Formula & Symmetry & Theory & Result \\
\hline
orthorhombic Y$_{2}$Rh$_{5}$B$_{4}$ & #69 & r2SCAN meta-GGA & plasma frequency ω$_{p}$ 2.95 eV; square root of the mean-square Fermi velocity 3.63 ×10⁵ m/s; ρ$_{0λ}$ product 22.3 ×10⁻¹⁶ Ω m²; min. plasma freq. 2.39 eV; largest principal value of ω$_{p}$ 3.50 eV; resistivity scaling figure of merit ρλ for the best axis 16.6 ×10⁻¹⁶ Ω m² \\
BaCa2MgCu & P4/mmm & r2SCAN meta-GGA & Ba 5p orbital occupancy per atom 6.0; centroid of the occupied Ba 5p PDOS (E$_{F}$ = 0) -14.56 eV; Cu 3d orbital occupancy per atom 9.9; centroid of the occupied Cu 3d PDOS (E$_{F}$ = 0) -3.18 eV \\
Sb3As & R-3m & r²SCAN+rVV10 & first-neighbor distance r(Sb–As) 2.92 Å; Sb–Sb nearest-neighbor distance 3.04 Å \\
orthorhombic ZrNbCo & #69 & r2SCAN meta-GGA & maximum ρλ over the transport axes 16.2 ×10⁻¹⁶ Ω m² \\
K4NaCu3F12 & Im-3m & r2SCAN meta-GGA & electron effective mass 0.47 m_e \\
KLuCr2O8 & P-3m1 & r2SCAN meta-GGA & conduction-band effective mass parallel to the ab plane 1.9 m_e; electron effective mass along [001] 11 m_e \\
orthorhombic BaGdO$_{3}$ & #74 & r2SCAN meta-GGA & computed electronic band gap 0.0 eV \\
tetragonal Ni$_{8}$As & #139 & r2SCAN meta-GGA & volume 11 A^3/atom \\
orthorhombic hafnium dioxide & #18 & r2SCAN meta-GGA & electron effective mass 0.86 m_e \\
hexagonal ZrMo$_{2}$ & #194 & r2SCAN meta-GGA & plasma frequency ω$_{p}$ 4.35 eV; square root of the mean-square Fermi velocity 5.18 ×10⁵ m/s; ρ$_{0λ}$ product 14.1 ×10⁻¹⁶ Ω m²; min. plasma freq. 4.28 eV; largest principal value of ω$_{p}$ 4.48 eV; resistivity scaling figure of merit ρλ for the best axis 13.7 ×10⁻¹⁶ Ω m² \\
orthorhombic Y$_{4}$InTe$_{2}$ & #63 & r²SCAN+rVV10 & volume-normalized absorption cross section of a small nanosphere in water (400–700 nm) 21 μm²/μm³; volume-normalized absorption cross section of a small nanosphere in water (700–1350 nm) 8.4 μm²/μm³ \\
cubic Mn$_{17}$Fe$_{12}$ & #217 & r2SCAN meta-GGA & volume 13 A^3/atom \\
monoclinic C$_{16}$H$_{15}$BrN$_{2}$O$_{2}$ & #4 & r²SCAN+rVV10 & first-neighbor distance r(H–O) 1.01 Å; first-neighbor distance r(C–H) 1.08 Å; first-neighbor distance r(C–N) 1.29 Å; first-neighbor distance r(C–O) 1.33 Å; C–C nearest-neighbor distance 1.38 Å; first-neighbor distance r(O–N) 1.39 Å \\
tetragonal Ba$_{4}$InP$_{4}$ & #137 & r²SCAN+rVV10 & magnitude of the In quadrupole coupling constant 20.3 MHz; highest In NQR frequency 3.38 MHz; EFG V$_{zz}$ (P) 4.92 ×10²¹ V/m²; η of the EFG at P 0.23 \\
orthorhombic rubidium molybdenyl iodate & #33 & r2SCAN meta-GGA & formation enthalpy -1.5 eV/atom \\
rhombohedral ScCr$_{2}$GeS$_{6}$ & #146 & HSE06 hybrid DFT & computed electronic band gap 0.0 eV \\